Simulation summary

With HSE, we obtain for the Y 3d5/2 core level of YVO4 (I41/amd) a binding energy from the valence band top of 153.27 eV.
With r²SCAN, we obtain for orthorhombic MnCoSi (Pnma) a rms displacement at 298 K (Si, a) of 0.071 Å, a rms displacement at 298 K (Si, b) of 0.061 Å and a rms displacement at 298 K (Si, c) of 0.069 Å.
Calculations on SrRu3O9 (P21/m) (at 600 K) with r²SCAN yield a frequency below which heat is carried (50%) of 72 cm-1 and a frequency below which heat is carried (90%) of 202 cm-1.
With r²SCAN, we obtain for Ce2MnN3 (Immm) a vibrational free energy (50 K) of 55 meV/atom, a vibrational free energy (100 K) of 53 meV/atom, a vibrational free energy (200 K) of 43 meV/atom, a vibrational free energy (298 K) of 24 meV/atom, a vibrational free energy (600 K) of -72 meV/atom and a vibrational free energy (1000 K) of -257 meV/atom.